Calculated properties

Q: What does r2SCAN+U give for monoclinic Cs3PuO4(OH)2·H2O (space group P21/c)?
A: The magnetic moment is 0.1 μB per atom.

Task: estimate the HSE06 result for orthorhombic Ba4Mo3O12Y (space group Immm).
Answer: largest absolute integrated magnetization in any Mo atomic sphere 0.96 Bohr magnetons